Simulation summary

We ran DFT (PBEsol) on orthorhombic Cu3Pd3Sn2 in Pmmm and found that its computed band gap E_g is 0.00 eV.
We ran DFT (PBEsol) on monoclinic ordered Mg0.5Zn0.5Pb2SnSe2S2 in Pm and found that its computed band gap E_g is 0.21 eV.
When MnFe6Ge6 in P6/mmm is calculated with PBEsol+DMFT, the computed band gap E_g is 0.00 eV.
When hexagonal BCNa in P-6m2 is calculated with HSEsol, the computed band gap E_g is 0.92 eV.
We ran HSE03 on W in Pm-3n and found that its computed band gap E_g is 0.00 eV. In experiments on W (Pm-3n), the band gap is 0 eV (β, a metal, no gap).
When a 2D sheet of trigonal SbSe2 in P-3m1 (5 monolayers) is calculated with HSE06+D3(BJ), the computed band gap E_g is 0.00 eV.
We ran hybrid DFT (HSE06) on a (100)-oriented orthorhombic InNi2Sn2 surface in Pmmn (6.6 Å thin film) and found that its computed band gap E_g is 0.00 eV.
When triclinic ordered Al1.5Ga0.5Te5 in P1 is calculated with r2SCAN0, the computed band gap E_g is 2.00 eV.
We ran HISS on a (010) film of Al5P3As2 (about 8 Å thick ({110} on the underlying cubic axes), with Sb for the outermost As) and found that its computed band gap E_g is 1.98 eV.
We ran hybrid DFT (HSE06) on the (010) surface of CdGeN2 in Pna21 (10.3 Å film) and found that its computed band gap E_g is 2.15 eV.
When a (010)-oriented monoclinic CaLa2O6Zr surface in P2_1/c (12.0 Å thin film) is calculated with SG4, the computed band gap E_g is 3.42 eV.
When the (010) surface of SrHOBr in C2/m (4.2 Å film) is calculated with HISS, the computed band gap E_g is 6.20 eV.
We ran DFT (r2SCAN) on a (100)-oriented tetragonal ordered In0.25Ga0.75 surface in I4/mmm (4.1 Å thin film) and found that its computed band gap E_g is 0.00 eV.
When CuBiSF2 in Cmcm is calculated with HISS+SOC, the computed band gap E_g is 3.15 eV.
We ran DFT (PBEsol) on hexagonal Ir5Y in P6/mmm and found that its computed band gap E_g is 0.00 eV.
We ran BLYP on Sc3Zn4Al2 in C2/m and found that its computed band gap E_g is 0.00 eV.
When a (010)-oriented monoclinic Cu2GeHgSSe3 surface in Cm (16.1 Å thin film) is calculated with HSE12s, the computed band gap E_g is 1.30 eV.
We ran hybrid DFT (HSE06) on a (001) slab of MgRu6V5 (≈13-Å-thick layer, film plane {110} in the underlying cubic frame) and found that its computed band gap E_g is 0.00 eV.
We ran DFT (PBEsol) on a (110)-oriented cubic Ba2O6SbTb surface in Fm-3m (8.9 Å thin film) (remark: doubtful: the gap is so narrow that the bands may be crossed or inverted) and found that its computed band gap E_g is 0.03 eV.
We ran hybrid DFT (HSE06) on tetragonal Pd4Pt in I4/m and found that its computed band gap E_g is 0.00 eV.
We ran HSE12s on a (001) slab of FeF2 (iron difluoride) (thickness of about 10 Å, with substitution of the outermost F by Br) and found that its computed band gap E_g is 4.06 eV.
When a (001)-oriented monoclinic C2FeY2 surface in C2/m (5.6 Å thin film) is calculated with HSE12s, the computed band gap E_g is 0.00 eV.
We ran DFT (PBEsol) on monoclinic CdGa3VZn2 in C2/m and found that its computed band gap E_g is 0.00 eV.
We ran DFT (r2SCAN) on a (100) slab of BeCN2 (about 9 Å thick, orientation given in the ordered crystal's axes, with silicon in place of the outermost carbon) and found that its computed band gap E_g is 0.66 eV.